[HSE06 hybrid DFT] sinoite (Si2N2O), V_{O}, energetically preferred configuration in each charge state (remark: not checked against measurements): trace of the relaxation volume tensor for q = -1, EF at the VBM = -5.7 Å³, Ω_rel for q = -1 with EF at the conduction-band minimum = -15.0 Å³